1. CdBi2 (space group P21/c): r2SCAN, intrinsic part, bands filled at 300 K σSH (r2SCAN) 664 ħ/e S/cm, SHC for spin along the spin-current direction (r2SCAN) 205 ħ/e S/cm
2. Pd4Au6Po4Te7 (space group C2/m): r2SCAN, intrinsic part, bands filled at 300 K σSH (r2SCAN) 734 ħ/e S/cm, SHC for spin along the spin-current direction (r2SCAN) 394 ħ/e S/cm
3. PtSbSe (space group P213): r2SCAN, intrinsic part, bands filled at 300 K σSH (r2SCAN) -212 ħ/e S/cm, SHC for spin along the spin-current direction (r2SCAN) 150 ħ/e S/cm
4. PaGe3 (space group Pm-3m): r2SCAN, intrinsic part, bands filled at 300 K σSH (r2SCAN) -489 ħ/e S/cm, SHC for spin along the spin-current direction (r2SCAN) 0 ħ/e S/cm